ordered AlP0.4As0.6 [#160]
functional: HLE16
directional harmonic mean hole mass ⟨1/m_h*⟩⁻¹: 0.358 m0